At the r2SCAN level, the intrinsic stacking fault on (111) in AlAs [F-43m] (under 3% compressive strain along the plane's normal, counting the work against that constant stress) (remark: not checked against measurements) shows a fault energy per unit area of 40.6 mJ/m².
At the HSE06 on r²SCAN geometries level, the ISF lying in the (111) plane of InSb [F$\bar{4}$3m, cubic] (under 2% tensile biaxial strain in the plane) (remark: not checked against measurements; the cell has little or no gap) shows a fault energy per unit area of 38.1 mJ/m².
According to LDA on r²SCAN geometries, the I2-type BSF on (0001) in InP [P6$_{3}$mc, hexagonal] has a fault energy per unit area of -25.6 mJ/m².
At the r2SCAN level, the coherent twin boundary on (111) in Rh [Fm-3m] (under 3% compressive strain along the plane's normal, counting the work against that constant stress) (remark: not checked against measurements) shows a fault energy per unit area of 113 mJ/m².
At the HSE06 on r²SCAN geometries level, the ISF lying in the (111) plane of BN [F$\bar{4}$3m, cubic] (with 2×10²⁰ free electrons per cm³) (remark: not checked against measurements) shows a fault energy per unit area of 218 mJ/m².
At the LDA on r²SCAN geometries level, the I2-type BSF on (0001) in Zn [P6$_{3}$/mmc, hexagonal] (remark: not checked against measurements) shows a fault energy per unit area of 142 mJ/m².
At the LDA on r²SCAN geometries level, the antiphase boundary on (110) in GaP [F-43m] (after sliding sideways from the ideal structure, under 2% compressive biaxial strain in the plane) (remark: not checked against measurements) shows a fault energy per unit area of 521 mJ/m².
According to LDA on r²SCAN geometries, the ISF lying in the (111) plane of Ru [Fm$\bar{3}$m, cubic] (under 2% compressive biaxial strain in the plane) (remark: not checked against measurements) has a fault energy per unit area of -443 mJ/m².
According to PBEsol on r²SCAN geometries, the (111) coherent twin boundary in GaSb [F$\bar{4}$3m, cubic] (a rotation twin, under 2% compressive biaxial strain in the plane) (remark: not checked against measurements) has a fault energy per unit area of 15.1 mJ/m².
At the RPBE on r²SCAN geometries level, the extrinsic SF on (111) in Ag [Fm$\bar{3}$m, cubic] (remark: not checked against measurements) shows a fault energy per unit area of 13.1 mJ/m².
At the HSE06 on r²SCAN geometries level, the ISF lying in the (111) plane of C [Fd$\bar{3}$m, cubic] (with 2×10²⁰ free electrons per cm³) (remark: not checked against measurements) shows a fault energy per unit area of 323 mJ/m².
According to HSE06 on r²SCAN geometries, the ISF lying in the (111) plane of SiC [F$\bar{4}$3m, cubic] (with 2×10²⁰ free holes per cm³) (remark: not checked against measurements) has a fault energy per unit area of 4.1 mJ/m².
At the r2SCAN level, the intrinsic stacking fault (ISF) on (111) in random fcc Ag$_{0.917}$Al$_{0.083}$ (without segregation) (remark: this method missed its lab check) shows a γ$_{SF}$ of 6.2 mJ/m².
At the LDA on r²SCAN geometries level, the intrinsic I$_{1}$ fault on the (0001) plane in ZnO [P6$_{3}$mc, hexagonal] (under 3% tensile strain along the plane's normal, counting the work against that constant stress) (remark: not checked against measurements) shows a fault energy per unit area of 20.8 mJ/m².
At the PBEsol on r²SCAN geometries level, the four-layer hexagonal inclusion on (111) in Si [Fd$\bar{3}$m, cubic] (both faces together) (remark: not checked against measurements) shows a fault energy per unit area of 84.9 mJ/m².
At the r2SCAN level, the intrinsic I$_{1}$ fault on the (0001) plane in Ti [P6$_{3}$/mmc, hexagonal] (under 2% compressive biaxial strain in the plane) (remark: not checked against measurements) shows a fault energy per unit area of 179 mJ/m².